Computed values

Ga6As3P2Sb (space group Cm)
functional: PBE0
remark: doubtful: it includes the strain energy of another functional's geometry
mixing energy relative to Ga₆P₅Sb and Ga₆As₅Sb in the Cm structure: 16.39 meV per atom

triclinic Ga₆As₄PSb (space group P1, #1)
functional: LDA
remark: doubtful: it includes the strain energy of another functional's geometry
mixing energy relative to Ga₆P₅Sb and Ga₆As₅Sb in the Cm structure: 8.140 meV per atom